dried a-SiO2 with strained, exposed Si sites and 1.4 free OH/nm², reaction Si3H8 → SiH2(SiH3)* + SiH3* (opening one of the surface's Si-O bonds), 1.45 nm² cell / HSE06-D3(BJ)//r²SCAN+rVV10 (remark: not checked against measurements; one patch of a glass that a learned potential made; the slab has a lower form) / reaction energy from the separated reactants to the adsorbed products -1.42 eV
amorphous InGaZnO4, Zn atom (neighbours O at 1.97, 1.99, 2.06 and 2.19 Å; H at 1.68 Å; nearest metal Zn at 2.75 Å; 1.68 Å from the defect) at interstitial H (charge -1; as H on metal; nearest metals Zn at 1.7 Å, Zn at 1.8 Å, In at 2.2 Å, Zn at 2.5 Å and In at 3.2 Å) / LAK ΔSCF on r²SCAN geometries (remark: not checked against measurements; a learned potential made the glass; usually not the lowest form at this charge; without the cell's charged background, about 0.2 eV higher per unit of positive charge) / Zn 2p core-level binding energy shift relative to the Zn average in the defect-free film 0.12 eV
hcp Ru (space group P63/mmc), Co on Ru's site next to a vacancy of Ru, in the lowest form on its migration path / DFT (PBEsol) (remark: a rival form or path lies close; this method missed its lab check) / minimum principal component of the elastic dipole tensor (positive = expansive) -17.1 eV / intermediate eigenvalue of the elastic dipole tensor (positive for lattice expansion) -15.1 eV / largest eigenvalue of the defect force-dipole tensor (positive when the defect expands the lattice) -12.3 eV